compound, space group, theory, net spin moment [μB/atom]
triclinic VCu2Ra2F12, P-1, r2SCAN+U, 0.00
cubic FeMgLa4, F-43m, r2SCAN, 0.00